According to DFT (r2SCAN), MnVAs2Br2 (No. 6) has a maximum atom-resolved spin moment of 3.498 μ_B.